Relaxed structures from a DFT study of these cases:
- a regular Si-Si bond with added O near the interface of SiO2 on relaxed Si0.25Ge0.75(001)
- a regular Si-Si bond near the interface of SiO2 on relaxed Si0.25Ge0.75(001)

They can include metastable forms and reference structures, such as a clean host or a free molecule. Learned potentials proposed many of the starting structures, and made any amorphous part.

A periodic cell (Ge70H4O73Si66, charge -1, net moment 1 μB), relaxed in r2SCAN:
213
Lattice="11.2212 0 0 0 11.2212 0 0.0683 0.5976 30.4881" pbc="T T T"
H 2.685 8.396 0.017
O 10.615 5.517 0.055
O 3.486 0.087 0.308
O 11.084 0.261 0.46
Ge 6.656 1.184 0.514
Si 3.706 3.804 0.546
Si 7.679 7.053 0.52
Ge 1.674 7.366 0.521
O 5.114 9.47 0.726
Si 0.909 1.475 0.798
Si 9.722 4.449 0.894
Si 10.037 10.296 0.864
O 6.109 7.212 0.971
Si 2.761 0.493 1.76
Ge 5.594 3.011 1.82
Ge 2.868 5.687 1.85
Si 5.562 8.445 1.907
Ge 8.282 0.134 2.034
Ge 0.115 8.619 1.987
Ge 11.065 3.007 2.154
Ge 8.516 5.789 2.333
Ge 4.221 1.62 3.317
Ge 4.085 7.226 3.349
Ge 1.587 10.085 3.275
Ge 6.961 4.306 3.439
Ge 1.413 4.418 3.393
Ge 6.998 9.794 3.366
Ge 9.642 1.59 3.501
Ge 9.964 7.277 3.526
Ge 11.228 0.156 4.727
Si 2.829 3 4.747
Ge 5.565 11.311 4.721
Ge 5.534 5.792 4.754
Si 8.475 8.608 4.841
Si 2.824 8.666 4.784
Si 8.37 3.019 4.902
Ge 0.046 5.77 4.893
Ge 1.422 1.602 6.124
Ge 7.036 7.173 6.145
Ge 6.981 1.543 6.162
Si 4.173 4.379 6.156
Si 9.808 4.372 6.217
Ge 1.457 7.251 6.197
Si 4.195 9.981 6.176
Si 9.844 9.999 6.173
Ge 5.616 8.607 7.544
Ge 2.818 0.173 7.558
Ge 8.452 0.169 7.558
Ge 5.572 2.981 7.553
Ge 11.233 2.986 7.566
Ge 2.838 5.79 7.578
Ge 8.424 5.769 7.59
Ge 11.214 8.617 7.594
Ge 4.184 1.6 9.012
Ge 9.834 1.585 9.001
Ge 7.028 4.341 9.001
Ge 1.426 4.375 8.996
Ge 4.228 7.208 8.998
Ge 9.798 7.207 9.017
Ge 1.436 9.988 9.018
Ge 7.042 9.984 8.983
Si 2.83 3.018 10.402
Si 8.461 2.981 10.39
Ge 5.603 5.763 10.4
Ge 11.202 5.754 10.403
Si 2.848 8.598 10.401
Si 8.412 8.614 10.396
Ge 5.623 11.395 10.401
Ge 11.233 11.389 10.43
Ge 1.455 1.629 11.803
Ge 7.072 1.61 11.794
Si 9.813 4.34 11.784
Si 4.199 4.38 11.782
Ge 1.44 7.167 11.762
Ge 7.021 7.198 11.778
Si 4.23 9.978 11.762
Si 9.793 9.974 11.75
Ge 8.417 5.739 13.149
Ge 11.173 8.557 13.093
Ge 11.237 3.022 13.226
Ge 5.648 3.065 13.17
Ge 2.815 5.73 13.216
Ge 5.578 8.585 13.194
Ge 2.9 11.405 13.156
Ge 8.474 11.38 13.193
Ge 1.386 9.975 14.421
Ge 4.335 1.618 14.592
Ge 9.839 1.614 14.644
Ge 9.833 7.097 14.556
Ge 4.136 7.199 14.643
Ge 7.078 9.928 14.582
Ge 1.445 4.351 14.74
Ge 6.994 4.471 14.69
Si 8.508 8.537 15.93
Si 2.661 8.612 15.917
Si 8.426 3.032 15.997
Ge 0.083 11.361 15.966
Ge 5.754 11.371 16.005
Si 2.885 2.886 16.067
Ge 11.238 5.828 16.14
Ge 5.563 5.932 16.154
Ge 3.766 10.381 17.042
Si 2.041 0.873 17.146
Si 10.31 9.518 17.109
Si 0.836 7.846 17.249
Si 7.22 1.548 17.34
Si 4.275 4.307 17.407
Si 7.065 7.402 17.429
Ge 9.899 4.225 17.5
H 10.918 3.183 17.988
O 8.426 0.901 18.292
O 7.751 6.306 18.41
Si 5.569 2.671 18.549
O 3.318 5.08 18.545
O 6.493 8.572 18.452
H 3.965 10.021 18.512
O 9.891 9.93 18.655
O 1.871 0.819 18.81
O 1.043 7.723 18.898
O 4.376 1.632 19.005
Si 8.896 5.532 19.244
Si 9.019 11.082 19.382
Si 2.94 1.598 19.747
O 0.905 5.242 19.677
Si 2.39 4.634 19.798
O 9.964 6.638 19.792
O 2.281 3.051 19.898
O 6.297 3.155 19.917
Si 0.348 6.736 19.975
Si 6.661 9.165 19.952
O 7.718 10.382 20.059
O 9.995 0.612 20.46
O 8.172 4.863 20.542
O 5.217 9.69 20.501
Si 6.745 4.246 21.002
O 7.148 7.994 20.981
O 5.573 5.36 21.06
O 3.212 0.992 21.206
O 2.974 5.137 21.207
O 4.021 7.491 21.31
O 0.715 7.225 21.467
Si 4.242 5.951 21.748
Si 4.45 8.985 21.753
Si 10.589 11.46 21.934
O 3.152 9.815 22.217
O 10.065 9.95 22.154
O 0.978 11.431 22.19
O 6.919 3.463 22.391
Si 2.587 11.332 22.396
Si 6.955 7.966 22.593
O 5.583 8.799 22.926
O 9.951 1.249 23.014
Si 0.553 6.933 23.046
O 6.869 6.449 23.125
O 11.038 5.514 23.284
O 8.199 8.599 23.35
O 4.241 5.791 23.356
Si 9.692 9.134 23.486
O 10.818 8.027 23.733
O 3.131 0.627 23.832
O 1.973 6.996 23.798
Si 6.631 3.018 23.914
O 5.283 2.145 24.033
O 7.814 2.031 24.39
Si 9.425 1.962 24.364
O 9.987 3.454 24.366
Si 3.229 6.294 24.524
Si 10.185 5.022 24.57
Si 7.18 5.896 24.625
O 8.784 5.806 24.733
O 6.575 4.396 24.782
O 9.635 10.081 24.757
Si 4.141 1.366 24.874
O 2.773 5.024 25.392
O 3.973 7.37 25.467
O 3.28 2.481 25.643
O 9.926 1.201 25.701
O 6.568 6.968 25.681
O 11.026 5.303 25.909
Si 10.268 10.867 25.981
O 4.793 11.585 25.982
O 0.655 10.648 26.063
Si 3.283 3.888 26.419
Si 5.251 7.577 26.448
O 5.308 9.154 26.834
O 4.725 4.261 27.027
Si 4.556 10.545 27.226
O 2.951 10.333 27.327
O 9.625 10.276 27.34
Si 1.477 10.951 27.438
Si 10.768 5.052 27.48
O 1.418 1.321 27.642
O 2.297 3.77 27.669
O 10.988 3.479 27.836
O 9.234 5.418 27.848
O 5.103 6.735 27.813
O 0.6 6.023 28.246
Si 1.173 2.785 28.258
Si 5.242 5.178 28.267
O 6.783 4.712 28.453
Si 10.354 9.731 28.683
O 0.684 10.235 28.653
O 5.049 11.088 28.688
O 10.413 8.126 28.81
Si 8.145 5.331 29.044
Si 0.235 7.04 29.468
O 4.392 4.999 29.598
O 7.775 6.808 29.601
H 7.454 2.265 29.753
O 1.294 2.739 29.839
O 9.533 10.359 29.91
O 8.752 4.419 30.255
Si 5.036 11.407 30.315

A periodic cell (Ge70H4O73Si66), relaxed in r2SCAN:
213
Lattice="11.2212 0 0 0 11.2212 0 0.0683 0.5976 30.4881" pbc="T T T"
O 10.637 5.545 0.069
O 11.147 0.321 0.353
O 3.59 11.168 0.419
Ge 6.694 1.175 0.483
O 5.661 5.741 0.548
Ge 1.666 7.433 0.471
O 5.36 9.332 0.462
Si 4.519 4.59 0.664
Si 7.015 6.636 0.707
Si 0.991 1.482 0.814
Si 10.096 10.374 0.829
Si 9.699 4.5 0.887
Si 5.954 8.476 1.732
Si 2.779 0.377 1.813
Ge 5.639 2.887 1.911
Ge 2.817 5.784 1.871
Ge 8.36 0.207 2.022
Ge 0.115 8.654 1.96
Ge 11.075 3.028 2.106
Ge 8.436 5.767 2.342
Ge 4.319 7.254 3.205
Ge 4.175 1.588 3.35
Ge 1.599 10.031 3.307
Ge 1.425 4.413 3.371
Ge 7.066 9.884 3.361
Ge 9.717 1.612 3.51
Ge 7.003 4.231 3.509
Ge 9.917 7.299 3.465
Ge 0.047 0.148 4.738
Ge 5.593 0.108 4.727
Ge 5.574 5.766 4.748
Si 2.944 8.613 4.707
Si 2.834 3.016 4.757
Ge 0.042 5.799 4.829
Si 8.492 8.633 4.831
Si 8.419 2.974 4.944
Ge 1.443 1.602 6.132
Ge 1.511 7.238 6.13
Ge 7.066 7.176 6.127
Ge 7.011 1.523 6.189
Si 4.195 4.38 6.156
Si 9.843 4.388 6.202
Si 4.234 9.964 6.152
Si 9.873 9.996 6.174
Ge 2.851 0.156 7.54
Ge 5.641 8.596 7.537
Ge 0.026 2.99 7.561
Ge 5.598 2.981 7.551
Ge 2.846 5.781 7.564
Ge 8.454 5.776 7.577
Ge 0.048 8.606 7.557
Ge 8.476 11.366 7.575
Ge 4.212 1.586 9
Ge 9.85 1.585 8.998
Ge 7.053 4.347 8.991
Ge 1.445 4.369 8.992
Ge 4.239 7.202 8.983
Ge 9.841 7.205 8.995
Ge 1.462 9.982 9.004
Ge 7.062 9.964 8.988
Si 2.848 3.001 10.39
Si 8.475 2.979 10.383
Ge 11.222 5.746 10.396
Ge 5.618 5.76 10.387
Si 2.865 8.591 10.392
Si 8.443 8.598 10.385
Ge 0.031 11.382 10.418
Ge 5.644 11.384 10.396
Si 9.812 9.966 11.74
Ge 1.471 1.618 11.796
Ge 7.089 1.604 11.787
Si 9.827 4.336 11.776
Si 4.216 4.37 11.766
Ge 1.456 7.161 11.755
Ge 7.041 7.19 11.768
Si 4.247 9.969 11.754
Ge 8.431 5.73 13.144
Ge 11.185 8.546 13.088
Ge 2.913 11.391 13.149
Ge 11.247 3.013 13.216
Ge 5.66 3.057 13.159
Ge 2.829 5.719 13.203
Ge 5.595 8.578 13.187
Ge 8.488 11.369 13.183
Ge 1.397 9.961 14.416
Ge 4.345 1.611 14.578
Ge 9.848 1.604 14.633
Ge 9.84 7.091 14.556
Ge 4.146 7.19 14.632
Ge 7.091 9.923 14.581
Ge 1.452 4.345 14.728
Ge 7.005 4.464 14.681
Si 8.511 8.527 15.935
Si 2.669 8.598 15.915
Si 2.888 2.874 16.046
Si 8.434 3.022 15.986
Ge 0.089 11.348 15.952
Ge 5.761 11.369 15.997
Ge 11.247 5.819 16.137
Ge 5.569 5.923 16.142
Ge 3.776 10.371 17.031
Si 2.046 0.861 17.126
Si 10.316 9.511 17.108
Si 7.22 1.552 17.338
Si 0.843 7.837 17.258
Si 4.27 4.3 17.383
Si 7.065 7.385 17.437
Ge 9.912 4.206 17.49
H 10.934 3.162 17.965
O 8.424 0.896 18.28
O 7.745 6.263 18.392
Si 5.556 2.671 18.543
O 3.307 5.085 18.506
O 6.501 8.537 18.48
H 3.98 10.014 18.5
O 9.899 9.935 18.649
O 1.868 0.806 18.787
O 1.037 7.715 18.908
O 4.374 1.614 18.984
Si 8.895 5.503 19.233
Si 9.015 11.08 19.374
Si 2.934 1.591 19.723
O 0.904 5.232 19.668
Si 2.393 4.63 19.768
O 9.954 6.621 19.768
O 2.28 3.047 19.851
O 6.24 3.184 19.92
Si 0.334 6.719 19.976
Si 6.666 9.154 19.973
O 7.718 10.375 20.048
O 9.978 0.618 20.456
O 8.174 4.834 20.531
O 5.222 9.694 20.508
Si 6.726 4.268 20.995
O 7.156 8.008 21.031
O 5.603 5.431 21.055
O 3.188 0.998 21.189
O 3.003 5.118 21.171
O 3.98 7.51 21.273
O 0.668 7.178 21.484
Si 4.239 5.977 21.714
Si 4.425 8.991 21.743
Si 10.559 11.465 21.933
O 3.127 9.824 22.198
O 10.03 9.958 22.16
O 0.948 11.438 22.178
O 6.861 3.493 22.393
Si 2.555 11.338 22.374
Si 6.934 7.993 22.642
O 5.534 8.787 22.937
O 9.919 1.251 23.015
Si 0.5 6.918 23.067
O 6.881 6.483 23.203
O 4.234 5.833 23.324
O 10.987 5.511 23.367
O 8.147 8.677 23.415
Si 9.665 9.161 23.506
O 10.768 8.028 23.733
O 3.089 0.638 23.812
O 1.927 6.978 23.803
Si 6.576 3.032 23.908
O 5.189 2.224 24.045
O 7.71 1.966 24.34
Si 9.323 1.962 24.335
O 9.791 3.484 24.311
Si 3.206 6.287 24.493
Si 10.114 5.009 24.633
Si 7.162 5.912 24.7
O 6.592 4.393 24.808
O 9.681 10.113 24.775
Si 4.092 1.363 24.862
O 8.767 5.871 24.872
O 2.803 4.975 25.328
O 3.907 7.369 25.464
O 9.835 1.259 25.704
O 3.216 2.41 25.716
O 6.487 6.93 25.78
O 4.782 11.548 25.919
O 10.983 5.108 25.984
Si 10.242 10.945 25.999
O 0.633 10.807 26.114
Si 3.255 3.862 26.399
Si 5.148 7.561 26.486
O 5.218 9.133 26.888
O 4.707 4.206 27.026
Si 4.522 10.572 27.203
O 9.596 10.334 27.355
O 2.916 10.43 27.365
Si 1.443 11.041 27.504
O 2.233 3.851 27.628
Si 10.744 5.067 27.573
O 1.367 1.391 27.826
O 4.902 6.709 27.848
O 9.228 5.542 27.913
O 10.98 3.562 28.161
O 0.593 6.107 28.224
Si 5.171 5.156 28.253
Si 1.219 2.881 28.4
O 6.751 4.897 28.476
O 5.053 11.178 28.631
Si 10.315 9.764 28.688
O 0.652 10.247 28.675
O 10.37 8.163 28.828
Si 8.11 5.517 29.081
Si 0.208 7.09 29.46
O 4.319 4.773 29.584
H 7.445 2.365 29.745
O 7.809 7.005 29.715
O 9.506 10.377 29.941
O 1.592 2.853 29.966
O 8.672 4.539 30.269
Si 5.109 11.365 30.264
H 2.779 9.035 30.479

A periodic cell (Ge70H4O73Si66, charge +1, net moment 1 μB), relaxed in r2SCAN:
213
Lattice="11.2212 0 0 0 11.2212 0 0.0683 0.5976 30.4881" pbc="T T T"
O 11.142 0.341 0.338
O 3.518 0.038 0.373
Ge 6.679 1.139 0.44
Ge 1.615 7.424 0.401
Si 7.618 7.033 0.469
O 5.176 9.388 0.618
Si 0.972 1.494 0.846
Si 4.291 4.453 0.771
Si 10.081 10.383 0.772
Si 9.732 4.443 0.866
O 6.034 7.066 0.973
Si 2.762 0.404 1.819
Si 5.564 8.398 1.849
Ge 5.708 2.91 1.884
Ge 2.697 5.817 1.905
Ge 0.106 8.673 1.923
Ge 8.311 0.14 1.993
Ge 11.036 2.991 2.155
Ge 8.55 5.825 2.283
Ge 4.182 1.609 3.337
Ge 7.008 9.777 3.303
Ge 1.558 10.058 3.301
Ge 1.375 4.367 3.424
Ge 6.999 4.38 3.449
Ge 4.098 7.252 3.361
Ge 9.624 1.579 3.508
Ge 9.976 7.318 3.489
Ge 11.214 0.157 4.737
Ge 5.593 11.302 4.693
Si 2.835 3.006 4.774
Ge 5.521 5.802 4.77
Si 8.473 8.62 4.814
Si 2.799 8.653 4.801
Si 8.357 3.017 4.897
Ge 0.035 5.802 4.875
Ge 1.411 1.598 6.131
Ge 7.045 7.192 6.138
Ge 6.973 1.541 6.162
Si 4.173 4.383 6.174
Si 9.801 4.386 6.197
Ge 1.446 7.242 6.216
Si 4.2 9.985 6.154
Si 9.831 9.996 6.173
Ge 5.614 8.615 7.539
Ge 2.819 0.164 7.551
Ge 8.447 0.169 7.559
Ge 5.568 2.975 7.56
Ge 11.217 2.995 7.557
Ge 2.831 5.788 7.592
Ge 8.42 5.772 7.583
Ge 11.199 8.616 7.597
Ge 4.179 1.591 9.012
Ge 9.828 1.585 8.997
Ge 7.027 4.341 8.997
Ge 1.414 4.372 8.997
Ge 4.227 7.213 8.996
Ge 9.792 7.204 9.02
Ge 1.43 9.985 9.014
Ge 7.036 9.987 8.983
Si 2.817 3.006 10.398
Si 8.455 2.978 10.385
Ge 5.602 5.764 10.395
Ge 11.196 5.751 10.405
Si 2.842 8.596 10.397
Si 8.404 8.61 10.393
Ge 5.618 11.392 10.404
Ge 11.229 11.389 10.425
Si 9.789 9.97 11.743
Ge 1.448 1.622 11.805
Ge 7.069 1.608 11.793
Si 9.807 4.334 11.781
Si 4.193 4.374 11.769
Ge 1.437 7.164 11.762
Ge 7.017 7.198 11.779
Si 4.223 9.972 11.76
Ge 8.413 5.733 13.143
Ge 11.165 8.552 13.091
Ge 11.228 3.016 13.224
Ge 5.641 3.063 13.163
Ge 2.813 5.722 13.21
Ge 5.57 8.581 13.194
Ge 2.894 11.396 13.155
Ge 8.471 11.374 13.188
Ge 1.381 9.965 14.42
Ge 4.331 1.611 14.584
Ge 9.834 1.605 14.642
Ge 9.826 7.087 14.554
Ge 4.134 7.188 14.643
Ge 7.073 9.925 14.58
Ge 1.439 4.344 14.733
Ge 6.991 4.47 14.683
Si 8.497 8.526 15.925
Si 2.657 8.6 15.914
Si 8.423 3.03 15.987
Ge 0.076 11.35 15.961
Ge 5.75 11.371 16.001
Si 2.877 2.875 16.053
Ge 11.234 5.818 16.136
Ge 5.565 5.924 16.153
Ge 3.766 10.369 17.035
Si 2.037 0.86 17.136
Si 10.303 9.5 17.097
Si 7.221 1.55 17.337
Si 0.834 7.833 17.253
Si 4.274 4.292 17.389
Si 7.065 7.393 17.445
Ge 9.904 4.208 17.493
H 10.927 3.16 17.956
O 8.442 0.891 18.254
O 7.761 6.285 18.402
Si 5.559 2.659 18.549
O 3.327 5.078 18.52
O 6.498 8.55 18.479
H 3.974 10.005 18.501
O 9.869 9.901 18.637
O 1.866 0.806 18.795
O 1.034 7.709 18.899
O 4.377 1.598 18.982
Si 8.901 5.507 19.244
Si 9.016 11.072 19.356
Si 2.942 1.582 19.731
O 0.919 5.222 19.657
Si 2.408 4.624 19.778
O 9.97 6.606 19.797
O 2.3 3.042 19.866
O 6.231 3.181 19.927
Si 0.353 6.707 19.976
Si 6.666 9.171 19.971
O 7.704 10.405 20.039
O 10.008 0.591 20.423
O 8.173 4.826 20.531
O 5.221 9.691 20.52
Si 6.723 4.27 20.996
O 5.609 5.442 21.047
O 7.186 8.033 21.023
O 3.2 0.984 21.194
O 3.008 5.12 21.183
O 3.983 7.511 21.306
O 0.729 7.16 21.477
Si 4.249 5.975 21.723
Si 4.44 8.991 21.766
Si 10.575 11.423 21.9
O 10.091 9.894 22.101
O 3.149 9.827 22.24
O 0.958 11.442 22.194
O 6.842 3.502 22.4
Si 2.567 11.34 22.391
Si 6.974 8.007 22.633
O 5.565 8.779 22.946
O 9.862 1.172 22.969
Si 0.562 6.89 23.058
O 6.949 6.483 23.165
O 4.262 5.808 23.335
O 11.106 5.454 23.357
O 8.177 8.706 23.416
Si 9.718 9.13 23.465
O 10.771 7.954 23.705
O 3.097 0.659 23.826
O 1.978 7.002 23.823
Si 6.578 3.051 23.919
O 5.176 2.275 24.096
O 9.785 3.446 24.168
Si 9.305 1.93 24.273
O 7.694 1.958 24.335
Si 3.251 6.291 24.505
Si 10.171 4.937 24.567
Si 7.248 5.918 24.657
O 9.829 10.103 24.714
O 6.641 4.416 24.817
O 8.854 5.845 24.819
Si 4.084 1.386 24.886
O 2.815 5.002 25.369
O 3.993 7.351 25.473
O 9.842 1.26 25.653
O 3.191 2.421 25.747
O 6.606 6.975 25.722
O 11.01 4.922 25.944
Si 10.303 10.962 25.95
O 4.777 11.577 25.954
O 0.694 10.901 26.124
Si 3.238 3.872 26.426
Si 5.268 7.579 26.44
O 5.299 9.149 26.858
O 4.679 4.202 27.089
Si 4.551 10.554 27.202
O 9.642 10.309 27.283
O 2.951 10.354 27.367
Si 10.754 4.936 27.525
Si 1.5 11.015 27.524
O 2.246 3.853 27.683
O 5.106 6.717 27.812
O 9.213 5.328 27.852
O 1.507 1.339 27.967
O 0.533 6.072 28.138
O 11.016 3.463 28.179
Si 5.248 5.169 28.238
Si 1.272 2.845 28.459
O 6.753 4.65 28.49
Si 10.326 9.746 28.63
O 0.677 10.171 28.642
O 5.053 11.121 28.665
O 10.314 8.14 28.82
Si 8.129 5.278 29.039
Si 0.168 7.043 29.383
O 7.742 6.762 29.575
H 7.437 2.283 29.688
O 4.418 5.062 29.655
O 9.529 10.424 29.857
O 1.611 2.911 30.036
O 8.719 4.398 30.283
Si 5.038 11.37 30.285
H 2.788 8.966 30.422
O 10.704 6.068 30.479

A periodic cell (Ge70H4O73Si66), relaxed in r2SCAN:
213
Lattice="11.2212 0 0 0 11.2212 0 0.0683 0.5976 30.4881" pbc="T T T"
O 10.641 5.526 0.06
H 2.637 8.537 0.106
O 11.1 0.34 0.354
O 5.354 9.263 0.44
O 3.577 11.111 0.448
Ge 6.679 1.133 0.522
Si 4.961 4.604 0.523
Si 6.683 6.331 0.614
Ge 1.554 7.563 0.56
Si 0.961 1.487 0.805
Si 9.648 4.483 0.817
O 3.44 5.002 0.848
Si 10.039 10.406 0.839
Si 5.865 8.308 1.672
Si 2.745 0.368 1.812
Ge 5.705 2.868 1.952
Ge 11.221 8.718 2.023
Ge 8.309 0.17 2.056
Ge 11.01 3.023 2.094
Ge 2.589 5.998 2.075
Ge 8.302 5.736 2.244
Ge 4.136 1.605 3.329
Ge 4.29 7.258 3.296
Ge 6.998 9.787 3.312
Ge 1.559 10.044 3.337
Ge 1.313 4.395 3.422
Ge 9.796 7.26 3.425
Ge 9.682 1.59 3.522
Ge 7.023 4.189 3.561
Ge 5.543 11.293 4.685
Ge 0.013 0.146 4.764
Si 2.785 3.008 4.761
Ge 5.556 5.718 4.778
Ge 11.151 5.791 4.843
Si 2.895 8.626 4.754
Si 8.425 8.6 4.832
Si 8.415 2.941 4.993
Ge 1.439 7.224 6.127
Ge 6.964 1.48 6.178
Ge 1.406 1.599 6.152
Si 4.147 4.358 6.169
Ge 7.02 7.155 6.153
Si 4.196 9.974 6.174
Si 9.822 9.972 6.166
Si 9.796 4.375 6.253
Ge 5.557 2.95 7.549
Ge 5.598 8.586 7.548
Ge 2.812 0.157 7.56
Ge 11.22 2.984 7.589
Ge 2.793 5.77 7.561
Ge 8.403 5.762 7.611
Ge 11.219 8.596 7.564
Ge 8.433 11.341 7.576
Ge 4.179 1.575 9.018
Ge 9.81 1.566 8.998
Ge 7.004 4.321 9.001
Ge 1.416 4.36 9.012
Ge 4.191 7.19 8.983
Ge 9.804 7.193 9.01
Ge 7.027 9.946 8.998
Ge 1.421 9.97 9.009
Si 2.822 2.994 10.405
Si 8.439 2.961 10.387
Ge 5.573 5.745 10.388
Ge 11.191 5.738 10.408
Si 2.828 8.58 10.396
Si 8.41 8.586 10.397
Ge 5.614 11.371 10.406
Ge 11.216 11.371 10.422
Si 9.782 9.956 11.747
Ge 1.441 1.606 11.798
Ge 7.059 1.59 11.796
Si 9.795 4.322 11.778
Si 4.185 4.361 11.78
Ge 1.427 7.151 11.764
Ge 7.005 7.174 11.767
Si 4.215 9.956 11.758
Ge 8.401 5.72 13.144
Ge 11.16 8.54 13.091
Ge 5.636 3.048 13.166
Ge 11.221 3.004 13.216
Ge 2.803 5.711 13.211
Ge 5.569 8.566 13.188
Ge 2.888 11.384 13.152
Ge 8.463 11.359 13.19
Ge 1.374 9.954 14.416
Ge 4.325 1.599 14.584
Ge 9.827 1.594 14.634
Ge 9.817 7.082 14.551
Ge 4.126 7.18 14.636
Ge 7.068 9.909 14.582
Ge 1.428 4.334 14.729
Ge 6.982 4.455 14.684
Si 8.5 8.522 15.933
Si 2.652 8.592 15.911
Si 2.868 2.868 16.048
Si 8.419 3.017 15.983
Ge 0.071 11.344 15.953
Ge 5.747 11.357 16.001
Ge 11.225 5.812 16.131
Ge 5.554 5.918 16.146
Ge 3.758 10.361 17.032
Si 2.03 0.854 17.126
Si 10.304 9.509 17.112
Si 0.827 7.828 17.246
Si 7.218 1.541 17.334
Si 4.259 4.291 17.38
Si 7.059 7.382 17.432
Ge 9.895 4.201 17.486
H 10.919 3.158 17.96
O 8.431 0.905 18.281
O 7.738 6.271 18.399
Si 5.552 2.661 18.526
O 3.307 5.065 18.518
O 6.502 8.554 18.456
H 3.957 10.001 18.502
O 9.901 9.942 18.655
O 1.857 0.798 18.787
O 1.033 7.697 18.892
O 4.365 1.606 18.959
Si 8.888 5.499 19.231
Si 9.021 11.092 19.381
Si 2.936 1.575 19.717
O 0.903 5.214 19.667
Si 2.39 4.611 19.778
O 9.956 6.607 19.771
O 2.28 3.028 19.868
O 6.238 3.17 19.901
Si 0.337 6.704 19.965
Si 6.673 9.162 19.952
O 7.717 10.389 20.044
O 9.98 0.631 20.468
O 8.171 4.818 20.524
O 5.227 9.684 20.496
Si 6.721 4.251 20.981
O 5.599 5.415 21.032
O 7.178 8.006 20.988
O 3.22 0.968 21.17
O 2.998 5.1 21.182
O 3.981 7.49 21.243
O 0.692 7.179 21.463
Si 4.242 5.963 21.701
Si 4.435 8.965 21.724
Si 10.584 11.485 21.94
O 3.136 9.793 22.185
O 10.051 9.981 22.171
O 0.976 11.439 22.164
O 6.841 3.465 22.372
Si 2.583 11.314 22.358
Si 6.966 7.974 22.598
O 5.551 8.74 22.908
O 9.98 1.284 23.035
Si 0.519 6.907 23.042
O 6.962 6.453 23.132
O 10.998 5.499 23.322
O 4.261 5.832 23.313
O 8.164 8.678 23.376
Si 9.682 9.154 23.496
O 10.786 8.017 23.706
O 3.139 0.602 23.79
O 1.942 6.948 23.792
Si 6.601 3.037 23.904
O 5.234 2.201 24.087
O 7.775 2.018 24.331
Si 9.385 1.978 24.368
O 9.922 3.477 24.442
Si 3.228 6.275 24.483
Si 10.188 5.034 24.644
Si 7.216 5.92 24.647
O 6.619 4.417 24.768
O 9.688 10.075 24.787
Si 4.111 1.333 24.862
O 8.813 5.856 24.87
O 2.847 4.964 25.334
O 3.925 7.37 25.442
O 9.836 1.222 25.726
O 3.185 2.379 25.667
O 6.532 6.994 25.666
O 11.113 5.274 25.947
O 4.775 11.523 25.94
Si 10.242 10.91 26.011
O 0.635 10.782 26.129
Si 3.315 3.82 26.366
Si 5.194 7.548 26.433
O 4.822 4.077 26.886
O 5.211 9.101 26.915
Si 4.516 10.546 27.224
O 9.59 10.303 27.363
O 2.909 10.412 27.391
Si 10.911 5.186 27.541
Si 1.442 11.044 27.514
O 2.391 3.828 27.673
O 5.036 6.582 27.732
O 1.385 1.404 27.8
O 9.428 5.713 27.913
O 7.059 4.814 27.981
Si 5.457 5.033 28.017
O 11.097 3.652 28.066
O 0.746 6.194 28.264
Si 1.286 2.9 28.379
O 5.048 11.155 28.649
Si 10.307 9.771 28.711
O 0.637 10.277 28.696
Si 8.194 5.478 28.917
O 10.368 8.172 28.872
O 4.966 4.613 29.487
Si 0.228 7.119 29.504
O 7.563 6.821 29.624
H 7.431 2.326 29.784
O 9.479 10.389 29.948
O 1.572 2.845 29.958
O 8.71 4.495 30.125
Si 5.098 11.319 30.286
